| formula | symmetry | method | net magnetic moment μ [μ_B/atom] | experimental value |
|---|---|---|---|---|
| NiO$_{6}$TiY$_{2}$ | #14 | HSE06 | 0.20 | - |
| face-centered cubic cobalt metal | - | LDA | 1.58 | saturation moment per atom = 1.8 μB (fcc) |
| MoO$_{10}$VW$_{2}$ | #8 | optB88-vdW | 0.12 | - |
| GeO$_{8}$Ru$_{2}$Ti | #71 | LDA | 0.12 | - |